DFT results

Task: estimate the LDA result for ordered W0.5Mo0.5SeTe (space group P-6m2, hexagonal).
Answer: elastic constant C33 69.11 GPa, elastic constant C44 25.69 GPa and Poisson's ratio (Hill average) 0.200

Task: estimate the PBEsol result for KLiO (space group I4/mmm).
Answer: elastic constant C33 56.51 GPa, elastic constant C44 5.11 GPa, Poisson's ratio (Hill average) 0.352, longitudinal speed of sound in a polycrystal 4.946 km/s, transverse speed of sound in a polycrystal 2.365 km/s and elastic Debye temperature 294.2 K